Simulation summary

crystal & symmetry & system & functional & mean lattice thermal conductivity at 300 K by the Boltzmann equation in r2SCAN [W/(m K)] \\
\hline
Na2Zn5Sc2S9 & #156 & temperature: 300 & Boltzmann equation in r2SCAN & 5.54 \\